DFT results

β-Ga2O3 (C2/m), interstitial N, net spin 1 μB at charge +2 and 2 μB at charge +1, in a metastable form at charge +2; HSE06; transition level above valence band (+2/+1) 1.47 eV; transition level below conduction band (+2/+1) 2.74 eV
O-site N in amorphous In-Ga mixed oxide ([In]:[Ga] = 1:2), O site with d(O–Ga) = 1.84 Å and d(O–In) = 2.11, 2.19 Å in the defect-free cell; r2SCAN (remark: a learned potential made the glass; not checked against measurements, and a related check on crystals missed; one site in one model; includes a lasting rearrangement of the glass); transition level above valence band (+1/-1) 1.22 eV
zinc-blende cadmium sulphide (F4̄3m), Tiᵢ; G0W0 from r²SCAN + r²SCAN relaxation energies (remark: a lower state may be missing; less sure for a partly filled d or f shell; an unsure finite-size correction; not converged with the cell's size; not checked against measurements); transition level above valence band (+4/+3) 0.78 eV
HZO (HfZrO₄) (P1̄), Cuᵢ, ordered phase of the alloy; HSE06 (remark: a lower state may be missing; less sure for a partly filled d or f shell; the host's gap may be too narrow; this method missed its lab check); transition level above valence band (+3/+2) 0.72 eV; transition level below conduction band (+3/+2) 4.73 eV; transition level above valence band (+2/+1) 2.43 eV; transition level below conduction band (+2/+1) 3.02 eV; transition level above valence band (+1/-1) 4.74 eV; transition level below conduction band (+1/-1) 0.71 eV
Al₇InN₈ (Cm), W_In, ordered phase of the alloy; HSE06 (remark: spin-orbit coupling matters here, and is left out; less sure for a partly filled d or f shell; the host's gap may be too narrow); transition level above valence band (0/-1) 4.42 eV; transition level below conduction band (0/-1) 0.13 eV
Nb_Ti in free-standing monolayer TiS₃; dielectric-dependent range-separated hybrid r²SCAN (remark: such values missed their lab check); transition level above valence band (+1/0) 0.61 eV; transition level below conduction band (+1/0) 0.90 eV; transition level relative to the vacuum level (+1/0) -5.42 eV
ScAl7N8 (Cm), Mo on Al's site, an ordered alloy, on the 2a site with 4 N neighbours at a mean 1.91 Å; HSE06 (remark: less sure for a partly filled d or f shell; the host's gap may be too narrow); transition level above valence band (0/-1) 4.00 eV; transition level below conduction band (0/-1) 1.38 eV
IGZO (InGaZnO₄) (P2/m), Re_Ga, ordered cation arrangement, net magnetization 2 μB (q = +2), 3 μB (q = +1); DD-r²SCAN; transition level above valence band (+2/+1) 3.25 eV; transition level below conduction band (+2/+1) 0.83 eV
monoclinic zirconium dioxide (P2₁/c), Taᵢ; r²SCAN with HSE06 band edges (remark: a lower state may be missing; spin-orbit coupling matters here, and is left out; less sure for a partly filled d or f shell; the host's gap may be too narrow); transition level above valence band (+3/+2) 3.31 eV; transition level below conduction band (+3/+2) 1.90 eV; transition level above valence band (+2/+1) 4.00 eV; transition level below conduction band (+2/+1) 1.21 eV
cubic gallium(III) arsenide, Sn_Ga; r²SCAN with HSE06 band edges + a hydrogenic model with r²SCAN's band mass (remark: spin-orbit coupling matters here, and is left out; this method missed its lab check); transition level above valence band (+1/0) 1.35 eV; transition level below conduction band (+1/0) 0.01 eV [measured: GaAs (F-43m): defect level below the conduction band = 5.817 meV (for Sn, donor, on Ga site); GaAs (zincblende, F-43m): defect level below the conduction band = 0.006 eV (for Sn, donor)]
α-quartz germania, Fe_Ge; r²SCAN with HSE06 band edges (remark: less sure for a partly filled d or f shell; the carriers may be the host's own; a charge may not be stable; the host's gap may be too narrow; this method missed its lab check); transition level above valence band (+2/+1) 0.49 eV; transition level below conduction band (+2/+1) 4.99 eV
3C-gallium(III) phosphide, Si_Ga; G0W0 from r²SCAN + r²SCAN relaxation energies (remark: not converged with the cell's size; not checked against measurements); transition level above valence band (+1/0) 2.19 eV [measured: GaP (zincblende, F-43m): defect level below the conduction band = 0.085 eV (for Si, donor, Ga site)]
Re_B in free-standing monolayer h-BN; r²SCAN+rVV10+SOC (remark: such values missed their lab check); transition level above valence band (+1/0) 1.39 eV; transition level relative to the vacuum level (+1/0) -4.65 eV; transition level above valence band (0/-1) 4.54 eV; transition level relative to the vacuum level (0/-1) -1.50 eV
tetragonal BTO (P4mm), Ge_Ba; r²SCAN with HSE06 band edges (remark: the perfect host is probably unstable at 0 K; a charge may not be stable; the host's gap is unsure); transition level above valence band (+2/+1) 1.53 eV; transition level below conduction band (+2/+1) 1.78 eV; transition level above valence band (+1/0) 1.74 eV; transition level below conduction band (+1/0) 1.57 eV
α-quartz silicon dioxide, C_Si, total magnetic moment 1 μB for q = +1 and 0 μB for q = 0; HISS (remark: this method missed its lab check); transition level above valence band (+1/0) 1.46 eV; transition level below conduction band (+1/0) 7.52 eV
Al atom inserted into amorphous Na₂Si₂O₅, energetically preferred site of each cell, arithmetic mean over cells; HSE06 on r²SCAN geometries (remark: not checked against measurements; a learned potential made the glass; charge or spin leaves the guest in some cells; an electronic state is unsure); transition level above valence band (+1/0) 4.66 eV
zinc-blende aluminum antimonide, Clᵢ; DD-RSH-CAM (remark: a lower state may be missing; not converged with the cell's size; spin-orbit coupling matters here, and is left out; this method missed its lab check); transition level above valence band (+1/-1) 0.53 eV; transition level below conduction band (+1/-1) 1.26 eV
β-silicon nitride (P6₃/m), Oᵢ-Hᵢ pair, total magnetic moment 0 μB for q = +1 and 1 μB for q = 0; HISS (remark: one charge is never the lowest (negative U); this method missed its lab check); transition level above valence band (+1/0) 1.77 eV; transition level below conduction band (+1/0) 4.86 eV
wurtzite gallium(III) nitride, Oᵢ, spin state with total moment 1 μB for defect charge -1 and 0 μB for defect charge -2, metastable form of the defect at charge -1; DD-r²SCAN (remark: one charge is never the lowest (negative U)); transition level above valence band (-1/-2) 2.04 eV; transition level below conduction band (-1/-2) 1.65 eV
an extra Ba atom in fluorosilicate glass (SiOF) with 7% F, mean over cells' lowest sites; DD-PBE0 on r²SCAN geometries (remark: not checked against measurements; the glass is a bond-switching model); transition level above valence band (+2/0) 7.20 eV
alpha-Al2O3 (R-3c), interstitial Ru, in its lowest form at each charge; DD-r²SCAN (remark: not checked against measurements); transition level above valence band (+3/+2) 2.87 eV; pressure coefficient of the transition level's height above the valence band (+3/+2) -22 meV/GPa; pressure coefficient of the transition level's depth below the conduction band (+3/+2) 72 meV/GPa
m-hafnia, Hfᵢ, ground-state configuration in each charge state; r2SCAN (remark: not checked against measurements); transition level above valence band (+3/+2) 3.13 eV; pressure coefficient of the transition level's height above the valence band (+3/+2) -19 meV/GPa; pressure coefficient of the transition level's depth below the conduction band (+3/+2) 25 meV/GPa
an adatom of Ti on the Se face on free-standing monolayer WSSe (Janus 2H); dielectric-dependent range-separated hybrid r²SCAN (remark: such values missed their lab check); transition level above valence band (+2/+1) 0.14 eV; transition level below conduction band (+2/+1) 2.62 eV; transition level relative to the vacuum level (+2/+1) -5.98 eV
vacancy of S beside a vacancy of S in the same plane in free-standing monolayer MoSSe (Janus 2H); r²SCAN+rVV10+SOC (remark: the same atoms are lower as another defect; such values missed their lab check); transition level above valence band (+1/0) -0.13 eV; transition level below conduction band (+1/0) 1.73 eV; transition level relative to the vacuum level (+1/0) -5.95 eV; transition level above valence band (0/-1) 1.36 eV; transition level below conduction band (0/-1) 0.24 eV; transition level relative to the vacuum level (0/-1) -4.46 eV